Simulation summary

compound  system  functional  remark  result
amorphous HfO$_2$ surface with an OH density of 6.7 nm⁻²  trimethylgallium adsorbed on a full inhibitor layer of (dimethylamino)trimethylsilane (bound by SiMe3(NMe2) + H* → SiC3H9* + C2H7N; 2.5 per nm²), 1.19 nm² cell  r2SCAN+rVV10  one patch of a glass that a learned potential made  d(Ga_ads–O_surf), shortest 2.09 angstrom; vertical distance of the precursor's Ga above the undisturbed layer's highest heavy atom -3.3 angstrom; net Bader charge on the adsorbed molecule -0.06 e
bare TiN(100)  reaction [C8H18O3P]* + Mo(CO)6 → [C8H18O3P]Mo(CO)5* + CO at a full inhibitor layer of octylphosphonic acid (bound by OctPO3H2 → PC8H18O3* + ½ H2; 5.0 per nm²), 1.78 nm² cell, gas at 10 Pa  transition-state theory on rev-vdW-DF2//r2SCAN+rVV10  not checked against measurements; from a constrained structure, not a true saddle; its electronic state is in doubt; with estimated vibrations  Arrhenius E$_a$ of the reaction from the adsorbed state at 250 °C 4.06 eV; log10 of the rate constant from the adsorbed state in s⁻¹ at 250 °C -28.5
AlN(0001), with NH2 on three in four of the top Al atoms and NH3 on the rest, carrying the product of N-H* + Ru(EtCp)(NC4H4) → N-Ru(EtCp)* + pyrrole  H2 adsorbed, 1.00 nm² cell  r2SCAN+rVV10  not checked against measurements; the polar slab has an unscreened field; the precursor's own reaction is doubtful  ΔE$_{ads}$ for the molecularly adsorbed state (negative = stable) -0.08 eV
hydroxylated hexagonal La$_2$O$_3$(0001) (10.0 OH/nm²)  reaction Ru(tmm)(CO)3 → RuC7H6O3* (in which the surface's O-H bond parts; Ru(tmm)(CO)3 = tricarbonyl(trimethylenemethane)ruthenium) at a full inhibitor layer of butanethiol (bound by BuSH + OH* → C4H9S* + H2O; 5.8 per nm²), less one molecule per cell,, 1.20 nm² cell, gas at 10 Pa  transition-state theory on rev-vdW-DF2//r2SCAN+rVV10  not checked against measurements; a higher saddle may lie on the way; an unconfirmed saddle; other bonds change too; the product can fall back, so it assumes a further step that takes 1 s; the slab has a lower form; the surface has many forms, and lower ones may exist; with estimated vibrations  log10 of the net turnover frequency in s⁻¹ at 150 °C, neglecting competing reactions -35.9; log10 of the net turnover frequency in s⁻¹ at 250 °C, neglecting competing reactions -31.9; log10 of the net turnover frequency in s⁻¹ at 350 °C, neglecting competing reactions -29.2
clean platinum (111) surface  reaction C4H7O* → C4H6O + H* at a full inhibitor layer of butanal (bound by butanal → C4H7O* + ½ H2; 5.4 per nm²), 1.67 nm² cell  transition-state theory on r2SCAN+rVV10  this method missed its lab check on layers' densities and losses; other bonds change too; the loss may only thin the layer; the reference surface relaxed to a lower form  log10 of the net turnover frequency in s⁻¹ at 150 °C, neglecting competing reactions -4.7; log10 of the net turnover frequency in s⁻¹ at 250 °C, neglecting competing reactions -0.2; log10 of the net turnover frequency in s⁻¹ at 350 °C, neglecting competing reactions 2.8; log10 of the net turnover frequency in s⁻¹ at 450 °C, neglecting competing reactions 5.0
bare Cu(111)  reaction [C4H9S]* + Co(CO)3(NO) → [C4H9S]Co(CO)2(NO)* + CO at a full inhibitor layer of butanethiol (bound by BuSH → C4H9S* + ½ H2; 6.1 per nm²), less one molecule per cell,, 1.48 nm² cell, gas at 10 Pa  transition-state theory on optB88-vdW//r2SCAN+rVV10  not checked against measurements; the top may be a constrained point on the way into the layer; with estimated vibrations  log10 of the net turnover frequency in s⁻¹ at 150 °C, neglecting competing reactions -11.9; log10 of the net turnover frequency in s⁻¹ at 250 °C, neglecting competing reactions -9.7; log10 of the net turnover frequency in s⁻¹ at 350 °C, neglecting competing reactions -8.1
amorphous WO$_3$ surface bearing 4.1 OH groups per square nanometer, a model of the native oxide on W metal  reaction O-[C6H11]* + Hf(NMe2)4 → O-Hf(NMe2)3* + [C6H11]NMe2 (Hf(NMe2)4 = tetrakis(dimethylamido)hafnium) at a full inhibitor layer of 3-hexyne (bound by hexyne + H* → C6H11*; 2.7 per nm²), 1.46 nm² cell  HSE06-D3(BJ)//r2SCAN+rVV10  not checked against measurements; a surface atom is drawn up, over an unknown barrier; one patch of a glass that a learned potential made  energy change of reaction from isolated reactants to adsorbed products -0.13 eV; ΔE$_{rxn}$ (separated reactants → separated products) -0.85 eV
clean tungsten (110) surface  reaction Hf(NMe2)4 → C8H23HfN4* + H* (by C-H scission; Hf(NMe2)4 = tetrakis(dimethylamido)hafnium) at a full inhibitor layer of 1-octanethiol (bound by OctSH → C8H17S* + ½ H2; 6.1 per nm²), 1.48 nm² cell, gas at 10 Pa  transition-state theory on r2SCAN+rVV10  not checked against measurements; from a constrained structure, not a true saddle; the final products' energy is unknown; with estimated vibrations  log10 of the net turnover frequency in s⁻¹ at 150 °C, neglecting competing reactions -137.5; log10 of the net turnover frequency in s⁻¹ at 250 °C, neglecting competing reactions -112.5; log10 of the net turnover frequency in s⁻¹ at 350 °C, neglecting competing reactions -95.5
clean ruthenium (0001) surface  reaction Ru(EtCp)2 → C14H17Ru* + H* (by C-H scission; Ru(EtCp)2 = bis(ethylcyclopentadienyl)ruthenium) at a full inhibitor layer of benzenethiol (bound by PhSH → C6H5S* + ½ H2; 1.9 per nm²), less one molecule per cell,, 1.57 nm² cell  optB88-vdW//r2SCAN+rVV10  not checked against measurements; the inhibitors move aside, over an unknown barrier  energy change of reaction from isolated reactants to adsorbed products -1.81 eV
bare C54-TiSi2(001)  reaction C2H5O* → C2H5* + O* at a full inhibitor layer of ethanol (bound by EtOH → C2H5O* + H*; 5.1 per nm²), 1.57 nm² cell  r2SCAN+rVV10  this method missed its lab check on layers' densities and losses; other bonds change too; the products may lie far above their lowest places; the slab has a lower form  ΔE$_{rxn}$ to the adsorbed products 0.13 eV
hydroxylated monoclinic ZrO$_2$ (-111) surface with a bridging OH density of 4.5 nm⁻²  reaction [C2H5O]* + Ru(tmm)(CO)3 → [C2H5O]Ru(tmm)(CO)2* + CO (Ru(tmm)(CO)3 = tricarbonyl(trimethylenemethane)ruthenium) at a full inhibitor layer of ethanol (bound by EtOH + OH* → C2H5O* + H2O; 4.5 per nm²), 1.33 nm² cell, gas at 10 Pa  transition-state theory on rev-vdW-DF2//r2SCAN+rVV10  not checked against measurements; an unconfirmed saddle; with estimated vibrations  log10 of the net turnover frequency in s⁻¹ at 150 °C, neglecting competing reactions -24.1; log10 of the net turnover frequency in s⁻¹ at 250 °C, neglecting competing reactions -19.7; log10 of the net turnover frequency in s⁻¹ at 350 °C, neglecting competing reactions -16.6
bare Mo(110)  reaction [C4H9O3P]H* + MoF6 → [C4H9O3P]MoF5* + HF at a full inhibitor layer of butylphosphonic acid (bound by BuPO3H2 → PC4H10O3* + ½ H2; 5.9 per nm²), less one molecule per cell,, 1.54 nm² cell, gas at 10 Pa  transition-state theory on r2SCAN+rVV10  not checked against measurements; each molecule is taken to wait as the bound ion; from a constrained structure, not a true saddle; the adsorbed precursor is ionized, so this holds only at about one per cell; the reference layer relaxed to a lower form; the top may be a constrained point on the way into the layer; with estimated vibrations  Arrhenius E$_a$ of the reaction from the adsorbed state at 400 °C 1.13 eV; log10 of the first-order pre-exponential factor for reaction of the adsorbed species in s⁻¹ at 400 °C 12.2; log10 of the rate constant from the adsorbed state in s⁻¹ at 400 °C 3.7
OH-terminated wurtzite ZnO(0001) with a bridging hydroxyl density of 5.6 nm⁻²  bis(ethylcyclopentadienyl)ruthenium adsorbed on a full inhibitor layer of aniline (bound by aniline + OH* → C6H6N* + H2O; 4.9 per nm²), 1.44 nm² cell  transition-state theory on optB88-vdW//r2SCAN+rVV10  not checked against measurements; the polar slab has an unscreened field; with estimated vibrations  Arrhenius activation energy E$_a$,des for desorption of the intact molecule, T = 250 °C 0.86 eV; log10 of the molecular desorption rate constant in s⁻¹ at 150 °C 7.9; log10 of the molecular desorption rate constant in s⁻¹ at 250 °C 9.9; log10 of the molecular desorption rate constant in s⁻¹ at 350 °C 11.2
Si(100)(2×1) saturated with one NH$_2$/H pair per dimer (all NH$_2$ on one side of the row)  reaction Si-H* + Ru(EtCp)2 → Si-Ru(EtCp)* + EtCpH (Ru(EtCp)2 = bis(ethylcyclopentadienyl)ruthenium) at a full inhibitor layer of butanethiol (bound by BuSH + NH2* → C4H9S* + NH3; 3.4 per nm²), less one molecule per cell,, 1.18 nm² cell, gas at 10 Pa  transition-state theory on r2SCAN+rVV10  not checked against measurements; a spectator ligand has slipped on or left its metal; an unconfirmed saddle; with estimated vibrations  log10 of the rate constant of the reverse reaction in s⁻¹ at 250 °C 2.7; decadic logarithm of the reaction probability per incident molecule at 250 °C -21.1
amorphous MoO$_3$ slab with a surface OH density of 4.1 per nm², modeling the native oxide on molybdenum  reaction RuCp2 → C10H9Ru* + H* (by C-H scission, and then H2O leaves to the gas, taking the surface's OH with it; RuCp2 = bis(cyclopentadienyl)ruthenium), 1.46 nm² cell  HSE06-D3(BJ)//r2SCAN+rVV10  r2SCAN+rVV10 missed its lab check on barriers; a lower path may exist; a spin crossing wasn't calculated; a structure isn't fully relaxed; from a constrained structure, not a true saddle; its electronic state is in doubt; one patch of a glass that a learned potential made; the path was followed in a higher electronic state  transition-state energy relative to the separated reactants 0.49 eV
amorphous SiO$_2$ surface with an OH density of 4.1 nm⁻²  MoO2Cl2 adsorbed on a full inhibitor layer of benzoic acid (bound by PhCOOH + OH* → C7H5O2* + H2O; 3.4 per nm²), 1.45 nm² cell, gas at 10 Pa  transition-state theory on optB88-vdW//r2SCAN+rVV10  not checked against measurements; one patch of a glass that a learned potential made; the slab has a lower form; with estimated vibrations  log10 θ$_{eq}$ of the intact molecule at 400 °C, neglecting reactions -9.1